{"compound": "triclinic Zr3MoMn8", "space_group": "P1, no. 1", "method": "r²SCAN", "PDOS(EF) of zirconium 4d orbitals per eV per atom of Zr": 0.89, "PDOS(EF) of molybdenum 4d orbitals per eV per atom of Mo": 1.31, "PDOS(EF) of manganese 3d orbitals per eV per atom of Mn": 0.59}
{"compound": "orthorhombic La4Pd3Sn", "space_group": "Pmm2, no. 25", "method": "r²SCAN", "PDOS(EF) of lanthanum 5d orbitals per eV per atom of La": 0.86, "PDOS(EF) of lanthanum 4f orbitals per eV per atom of La": 0.088, "PDOS(EF) of palladium 4d orbitals per eV per atom of Pd": 0.093, "PDOS(EF) of tin 5s orbitals per eV per atom of Sn": 0.021, "PDOS(EF) of tin 5p orbitals per eV per atom of Sn": 0.26}
{"compound": "orthorhombic Pd2B", "space_group": "Pnnm, no. 58", "method": "r²SCAN", "PDOS(EF) of palladium 4d orbitals per eV per atom of Pd": 0.17, "PDOS(EF) of boron 2p orbitals per eV per atom of B": 0.23}
{"compound": "GdCo3", "space_group": "R-3m", "method": "r²SCAN", "PDOS(EF) of gadolinium 5d orbitals per eV per atom of Gd": 0.33, "PDOS(EF) of gadolinium 4f orbitals per eV per atom of Gd": 0.021, "PDOS(EF) of cobalt 3d orbitals per eV per atom of Co": 0.79}
{"compound": "LaIrIn4Ga", "space_group": "P4/mmm", "method": "r²SCAN", "PDOS(EF) of lanthanum 5d orbitals per eV per atom of La": 0.36, "PDOS(EF) of lanthanum 4f orbitals per eV per atom of La": 0.14, "PDOS(EF) of iridium 5d orbitals per eV per atom of Ir": 0.33, "PDOS(EF) of indium 5s orbitals per eV per atom of In": 0.059, "PDOS(EF) of indium 5p orbitals per eV per atom of In": 0.21, "PDOS(EF) of gallium 4s orbitals per eV per atom of Ga": 0.046}
{"compound": "rhombohedral Zr3Co8Zn", "space_group": "R3m, no. 160", "method": "r²SCAN", "PDOS(EF) of zirconium 4d orbitals per eV per atom of Zr": 0.60, "PDOS(EF) of cobalt 3d orbitals per eV per atom of Co": 1.12, "PDOS(EF) of zinc 3d orbitals per eV per atom of Zn": 0.011}
{"compound": "tetragonal VNi5In", "space_group": "P4/mmm, no. 123", "method": "r²SCAN", "PDOS(EF) of vanadium 3d orbitals per eV per atom of V": 0.91, "PDOS(EF) of nickel 3d orbitals per eV per atom of Ni": 0.19, "PDOS(EF) of indium 5s orbitals per eV per atom of In": 0.053, "PDOS(EF) of indium 5p orbitals per eV per atom of In": 0.14}
{"compound": "YCuGa2", "space_group": "Cmmm", "method": "r²SCAN", "PDOS(EF) of yttrium 4d orbitals per eV per atom of Y": 0.78, "PDOS(EF) of copper 3d orbitals per eV per atom of Cu": 0.15, "PDOS(EF) of gallium 4s orbitals per eV per atom of Ga": 0.028, "PDOS(EF) of gallium 4p orbitals per eV per atom of Ga": 0.36}
{"compound": "monoclinic Nb5Se8", "space_group": "C2/m, no. 12", "method": "r²SCAN", "PDOS(EF) of niobium 4d orbitals per eV per atom of Nb": 0.73, "PDOS(EF) of selenium 4p orbitals per eV per atom of Se": 0.12}
{"compound": "AgTa2Te4", "space_group": "Pm", "method": "r²SCAN+rVV10", "PDOS(EF) of silver 4d orbitals per eV per atom of Ag": 0.066, "PDOS(EF) of tantalum 5d orbitals per eV per atom of Ta": 0.79, "PDOS(EF) of tellurium 5s orbitals per eV per atom of Te": 0.009, "PDOS(EF) of tellurium 5p orbitals per eV per atom of Te": 0.23}
{"compound": "tetragonal CoRu2B2", "space_group": "P4/mbm, no. 127", "method": "r²SCAN", "PDOS(EF) of cobalt 3d orbitals per eV per atom of Co": 0.88, "PDOS(EF) of ruthenium 4d orbitals per eV per atom of Ru": 0.72, "PDOS(EF) of boron 2p orbitals per eV per atom of B": 0.087}
{"compound": "Y3IrAu2Zn3", "space_group": "P-62m", "method": "r²SCAN", "PDOS(EF) of yttrium 4d orbitals per eV per atom of Y": 1.20, "PDOS(EF) of iridium 5d orbitals per eV per atom of Ir": 0.53, "PDOS(EF) of gold 5d orbitals per eV per atom of Au": 0.071, "PDOS(EF) of zinc 3d orbitals per eV per atom of Zn": 0.011}